Simulation summary

According to DFT (r2SCAN), GeLa<sub>2</sub>Si<sub>3</sub> (space group Imm2) has an absorption of a small sphere in water (400 to 700 nm) of 17 μm²/μm³ and an absorption of a small sphere in water (700 to 1350 nm) of 5.5 μm²/μm³.